First-principles data

Calculations on SbPS (P4/nmm) with rev-vdW-DF2 (remark: doubtful: it includes the strain energy of another functional's geometry) yield an E_form of 0.03 eV/atom.
Calculations on CdHg3S2Te2 (R3m) with vdW-DF-C09 (remark: doubtful: it includes the strain energy of another functional's geometry) yield an E_form of -0.24 eV/atom.
With BLYP, we obtain for PtRuGeSi (Pm) an E_form of -0.33 eV/atom.
With MACE-MPA-0 (machine-learned potential), we obtain for Ga₂GeO₆Zn (P4/mmm, no. 123) an E_form of -0.91 eV/atom.
Calculations on Mg₂Rb₄SiSn (Amm2, no. 38) with PET-OMat-S (machine-learned potential) yield an E_form of -0.04 eV/atom.
With PBEsol, we obtain for AgRbK2Cl4 (P2/m) an E_form of -1.54 eV/atom.
Calculations on Hf₃S₄Se₄Zr (P3̄m1, no. 164) with HSE06+D3(BJ) (remark: doubtful: it includes the strain energy of another functional's geometry) yield an E_form of -1.69 eV/atom.
Calculations on Sc2Ga3 (Immm) with PET-MAD-S 1.6 (machine-learned potential) yield an E_form of -0.60 eV/atom.
With r2SCAN+rVV10, we obtain for Co4RuNi (P-6m2) (remark: doubtful: it includes the strain energy of another functional's geometry) an E_form of 0.10 eV/atom.
With PBE+U, we obtain for Fe₂Ge₄O₁₄Sr₃ (C2, no. 5) an E_form of -2.45 eV/atom.
With r2SCAN, we obtain for Pd₆TiY₂ (P6/mmm, no. 191) (remark: doubtful: it includes the strain energy of another functional's geometry) an E_form of -0.53 eV/atom.
Calculations on Al4S4BrClI2 (P1) with PBEsol+D3(BJ) (remark: doubtful: it includes the strain energy of another functional's geometry) yield an E_form of -1.28 eV/atom.
Calculations on boric oxide-I (started as P31) with PBEsol+D3(BJ) yield an E_form of -2.50 eV/atom. When it is measured, the formation enthalpy is -1273.5 kJ/mol (hexagonal, 298 K).
With SevenNet-l3i5 (machine-learned potential), we obtain for N₂Sc₃Sn (P6₃/mmc, no. 194) an E_form of -1.53 eV/atom.
Calculations on sulfuryl dichloride (Fdd2, no. 43) with LDA (remark: doubtful: it includes the strain energy of another functional's geometry) yield an E_form of -1.00 eV/atom.
Calculations on C₈H₉NO (P1̄, no. 2) with LDA (remark: doubtful: it includes the strain energy of another functional's geometry) yield an E_form of -0.24 eV/atom.